## CdSnSe₂, 2D sheet
DFT-PBEsol results
average in-plane Young's modulus of the sheet: 28.30 N/m